Calculated properties

reaction H₂O* + Cl* → HCl* + OH* on Si-terminated TaSi₂(10-12) by harmonic transition-state theory on r2SCAN+rVV10//rev-vdW-DF2 (remark: the same calculation in rev-vdW-DF2 missed its lab check on barriers) → base-10 logarithm of the per-site forward rate constant in s⁻¹ at 200 °C and unit coverages 6.4, base-10 logarithm of the per-site forward rate constant in s⁻¹ at 300 °C and unit coverages 7.4, base-10 logarithm of the per-site forward rate constant in s⁻¹ at 400 °C and unit coverages 8.1, lg(k_rev/s⁻¹) at 300 °C, site-normalised, unit coverages 10.2
bond scission of adsorbed CH₃N(C)CH₃ that gives CH₃N(C)CH₂* and H* on tungsten (110) by harmonic transition-state theory on RPBE//rev-vdW-DF2 → decadic logarithm of the forward rate coefficient in s⁻¹ at 200 °C 5.6, decadic logarithm of the forward rate coefficient in s⁻¹ at 300 °C 6.9, decadic logarithm of the forward rate coefficient in s⁻¹ at 400 °C 7.7, lg(k_rev/s⁻¹) at 300 °C, site-normalised, unit coverages 4.0
the reaction Al(EtCp)(CH3)2* → Al(CH3)2* + (EtCp)* on Al/Co-terminated CoAl(110) by harmonic transition-state theory on rev-vdW-DF2 (remark: this method missed its lab check on barriers; only an estimate, as no saddle converged) → decadic logarithm of the forward rate coefficient in s⁻¹ at 200 °C 11.2, decadic logarithm of the forward rate coefficient in s⁻¹ at 300 °C 11.7, decadic logarithm of the forward rate coefficient in s⁻¹ at 400 °C 12.1, lg(k_rev/s⁻¹) at 300 °C, site-normalised, unit coverages 8.6, base-10 logarithm of the reactive sticking coefficient at 300 °C 0.0
reaction HI* + O* → OH* + I* on Si-terminated Mo₃Si(110) by harmonic transition-state theory on optB88-vdW//rev-vdW-DF2 (remark: the same calculation in rev-vdW-DF2 missed its lab check on barriers) → base-10 logarithm of the per-site forward rate constant in s⁻¹ at 200 °C and unit coverages 12.8, base-10 logarithm of the per-site forward rate constant in s⁻¹ at 300 °C and unit coverages 12.7, base-10 logarithm of the per-site forward rate constant in s⁻¹ at 400 °C and unit coverages 12.7, lg(k_rev/s⁻¹) at 300 °C, site-normalised, unit coverages 4.2
conversion of surface-bound MoOCl₃ and AlH₂ into surface-bound AlH₂Cl and MoOCl₂ on Mo(110) by harmonic transition-state theory on rev-vdW-DF2 (remark: this method missed its lab check on barriers; only an estimate, as no saddle converged; further bonds break past the saddle) → base-10 logarithm of the per-site forward rate constant in s⁻¹ at 200 °C and unit coverages 1.7, base-10 logarithm of the per-site forward rate constant in s⁻¹ at 300 °C and unit coverages 3.6, base-10 logarithm of the per-site forward rate constant in s⁻¹ at 400 °C and unit coverages 4.8, lg(k_rev/s⁻¹) at 300 °C, site-normalised, unit coverages 2.3
reaction Al(CH3)3* → Al(CH3)2* + CH3* on Al/Ni-terminated NiAl(110) precovered with 3.2 CH2CHCH2 per nm², slab area 0.94 × 10⁻¹⁴ cm² per cell by harmonic transition-state theory on rev-vdW-DF2 (remark: this method missed its lab check on clean surfaces' barriers; the saddle has no imaginary mode on a rigid slab; may be too fast, as any rise to the separated fragments isn't counted) → decadic logarithm of the forward rate coefficient in s⁻¹ at 200 °C 7.9, decadic logarithm of the forward rate coefficient in s⁻¹ at 300 °C 8.5, decadic logarithm of the forward rate coefficient in s⁻¹ at 400 °C 8.9, log10 of the unblocked reaction probability per gas-surface encounter at 300 °C (no blocking by the layer) -5.2
AlH₂(N(CH₃)₃)* → AlH₂* + N(CH₃)₃* on the Ir(111) surface by harmonic transition-state theory on r2SCAN+rVV10//rev-vdW-DF2 (remark: the same calculation in rev-vdW-DF2 missed its lab check on barriers) → decadic logarithm of the forward rate coefficient in s⁻¹ at 200 °C -4.0, decadic logarithm of the forward rate coefficient in s⁻¹ at 300 °C -0.9, decadic logarithm of the forward rate coefficient in s⁻¹ at 400 °C 1.3
bond scission of adsorbed SiHI₃ that gives SiHI₂* and I* on copper (111) by harmonic transition-state theory on rev-vdW-DF2 (remark: this method missed its lab check on barriers; it probably has a faster way to split; a reactant or product has no intact minimum) → decadic logarithm of the forward rate coefficient in s⁻¹ at 200 °C 12.8, decadic logarithm of the forward rate coefficient in s⁻¹ at 300 °C 12.8, decadic logarithm of the forward rate coefficient in s⁻¹ at 400 °C 12.8, base-10 logarithm of the reactive sticking coefficient at 300 °C 0.0
reaction of adsorbed Ti(NH₂)Cl₂ to give adsorbed Ti(HCl)(NH)Cl on a slab of TiN(100) terminated by N/Ti by harmonic transition-state theory on RPBE//rev-vdW-DF2 → decadic logarithm of the forward rate coefficient in s⁻¹ at 200 °C -9.6, decadic logarithm of the forward rate coefficient in s⁻¹ at 300 °C -5.5, decadic logarithm of the forward rate coefficient in s⁻¹ at 400 °C -2.5, log10 kr (s⁻¹) for the reverse reaction at 300 °C 12.1
reaction Ti(N(CH3)2)2Cl* → Ti(N(CH3)2)Cl* + N(CH3)2* on Si-terminated C54-TiSi2(111) by harmonic transition-state theory on rev-vdW-DF2 (remark: this method missed its lab check on barriers) → decadic logarithm of the forward rate coefficient in s⁻¹ at 200 °C 12.3, decadic logarithm of the forward rate coefficient in s⁻¹ at 300 °C 12.4, decadic logarithm of the forward rate coefficient in s⁻¹ at 400 °C 12.5, lg(k_rev/s⁻¹) at 300 °C, site-normalised, unit coverages 10.2
the reaction CH2NCH* → CHNCH* + H* on Al/Ir-terminated IrAl(110) by harmonic transition-state theory on r2SCAN+rVV10//rev-vdW-DF2 (remark: the same calculation in rev-vdW-DF2 missed its lab check on barriers) → decadic logarithm of the forward rate coefficient in s⁻¹ at 200 °C 10.5, decadic logarithm of the forward rate coefficient in s⁻¹ at 300 °C 11.0, decadic logarithm of the forward rate coefficient in s⁻¹ at 400 °C 11.3, lg(k_rev/s⁻¹) at 300 °C, site-normalised, unit coverages 4.7
reaction Ru(chd)* → Ru* + chd* on Ru(10-11), chd: 1,3-cyclohexadiene by harmonic transition-state theory on rev-vdW-DF2 (remark: this method missed its lab check on barriers; DFT didn't follow the whole path) → decadic logarithm of the forward rate coefficient in s⁻¹ at 200 °C 0.6, decadic logarithm of the forward rate coefficient in s⁻¹ at 300 °C 2.7, decadic logarithm of the forward rate coefficient in s⁻¹ at 400 °C 4.2, lg(k_rev/s⁻¹) at 300 °C, site-normalised, unit coverages 1.2
elementary step CF₃C(O)₂CHC(CF₃)O* + * → CHC(CF₃)O* + CF₃C(O)O* on Rh(111) by harmonic transition-state theory on RPBE//rev-vdW-DF2 → decadic logarithm of the forward rate coefficient in s⁻¹ at 200 °C 13.0, decadic logarithm of the forward rate coefficient in s⁻¹ at 300 °C 13.1, decadic logarithm of the forward rate coefficient in s⁻¹ at 400 °C 13.1, lg(k_rev/s⁻¹) at 300 °C, site-normalised, unit coverages -1.6
the reaction Al(C2H5)2* + RuCl2(CO)3* → Al(C2H5)2Cl* + RuCl(CO)3* on Al-terminated RuAl(100) by harmonic transition-state theory on r2SCAN+rVV10//rev-vdW-DF2 (remark: the same calculation in rev-vdW-DF2 missed its lab check on barriers; close to its periodic image, so may depend on the cell's size; no saddle, as the path falls straight to the products) → base-10 logarithm of the per-site forward rate constant in s⁻¹ at 200 °C and unit coverages 5.8, base-10 logarithm of the per-site forward rate constant in s⁻¹ at 300 °C and unit coverages 6.6, base-10 logarithm of the per-site forward rate constant in s⁻¹ at 400 °C and unit coverages 7.2, lg(k_rev/s⁻¹) at 300 °C, site-normalised, unit coverages -4.1
dissociation of adsorbed Al(N(CH₃)₂)I2 into adsorbed Al(N(CH₃)₂)I and I on Al/Sc-terminated Al₃Sc(111) by harmonic transition-state theory on optB88-vdW//rev-vdW-DF2 (remark: the same calculation in rev-vdW-DF2 missed its lab check on barriers) → decadic logarithm of the forward rate coefficient in s⁻¹ at 200 °C 11.2, decadic logarithm of the forward rate coefficient in s⁻¹ at 300 °C 11.4, decadic logarithm of the forward rate coefficient in s⁻¹ at 400 °C 11.6, lg(k_rev/s⁻¹) at 300 °C, site-normalised, unit coverages 10.7, base-10 logarithm of the reactive sticking coefficient at 300 °C 0.0
chain-breaking step C6* → 2 CCC* on the Si-terminated NiSi₂(111) slab, chain-C6: a chain of bare carbon atoms by harmonic transition-state theory on rev-vdW-DF2 (remark: this method missed its lab check on barriers; the surface itself rearranges; a much lower path may exist) → decadic logarithm of the forward rate coefficient in s⁻¹ at 200 °C -10.8, decadic logarithm of the forward rate coefficient in s⁻¹ at 300 °C -6.3, decadic logarithm of the forward rate coefficient in s⁻¹ at 400 °C -3.1
the reaction C2H5* → CH3CH* + H* on Si-terminated tetragonal MoSi2(112) by harmonic transition-state theory on optB88-vdW//rev-vdW-DF2 (remark: the same calculation in rev-vdW-DF2 missed its lab check on barriers; the barrier may be too low, as DFT didn't follow the whole path) → decadic logarithm of the forward rate coefficient in s⁻¹ at 200 °C -2.5, decadic logarithm of the forward rate coefficient in s⁻¹ at 300 °C 0.1, decadic logarithm of the forward rate coefficient in s⁻¹ at 400 °C 1.9, lg(k_rev/s⁻¹) at 300 °C, site-normalised, unit coverages 3.6
the reaction Co(PF3)4* → Co(PF3)3* + PF3* on Co/Si-terminated CoSi(100) by harmonic transition-state theory on RPBE//rev-vdW-DF2 (remark: the path may rise further; only an estimate, as no saddle converged) → decadic logarithm of the forward rate coefficient in s⁻¹ at 200 °C 4.3, decadic logarithm of the forward rate coefficient in s⁻¹ at 300 °C 5.5, decadic logarithm of the forward rate coefficient in s⁻¹ at 400 °C 6.3, lg(k_rev/s⁻¹) at 300 °C, site-normalised, unit coverages -11.1
the reaction SiH2N(C(CH3)(NCH(CH3)2))(CH(CH3)2)* → iPr-amd* + SiH2* on Ni-terminated δ-Ni2Si(100) (axes b < a < c), iPr-amd: N,N'-diisopropylacetamidinate by harmonic transition-state theory on RPBE//rev-vdW-DF2 → decadic logarithm of the forward rate coefficient in s⁻¹ at 200 °C 7.3, decadic logarithm of the forward rate coefficient in s⁻¹ at 300 °C 8.2, decadic logarithm of the forward rate coefficient in s⁻¹ at 400 °C 8.8, lg(k_rev/s⁻¹) at 300 °C, site-normalised, unit coverages 9.3
surface reaction CH₃NC(CH₃)NCH_ads → CH₃NC(CH₃)NC_ads + H_ads on RhAl(110), Al/Rh termination by harmonic transition-state theory on r2SCAN+rVV10//rev-vdW-DF2 (remark: the same calculation in rev-vdW-DF2 missed its lab check on barriers) → decadic logarithm of the forward rate coefficient in s⁻¹ at 200 °C 3.5, decadic logarithm of the forward rate coefficient in s⁻¹ at 300 °C 5.2, decadic logarithm of the forward rate coefficient in s⁻¹ at 400 °C 6.4, lg(k_rev/s⁻¹) at 300 °C, site-normalised, unit coverages 3.9
Ta(CH₃O)₂(NH)* decomposition to Ta(CH₃O)₂* and NH* over the N-terminated (10-11) facet of epsilon-TaN by harmonic transition-state theory on r2SCAN+rVV10//rev-vdW-DF2 (remark: the same calculation in rev-vdW-DF2 missed its lab check on barriers) → decadic logarithm of the forward rate coefficient in s⁻¹ at 200 °C 1.9, decadic logarithm of the forward rate coefficient in s⁻¹ at 300 °C 3.9, decadic logarithm of the forward rate coefficient in s⁻¹ at 400 °C 5.3, lg(k_rev/s⁻¹) at 300 °C, site-normalised, unit coverages 7.2
surface reaction SiHF_ads → SiF_ads + H_ads on NiSi(111), Ni/Si termination by harmonic transition-state theory on optB88-vdW//rev-vdW-DF2 (remark: the same calculation in rev-vdW-DF2 missed its lab check on barriers; the surface itself rearranges) → decadic logarithm of the forward rate coefficient in s⁻¹ at 200 °C 7.4, decadic logarithm of the forward rate coefficient in s⁻¹ at 300 °C 8.3, decadic logarithm of the forward rate coefficient in s⁻¹ at 400 °C 9.0, lg(k_rev/s⁻¹) at 300 °C, site-normalised, unit coverages 2.7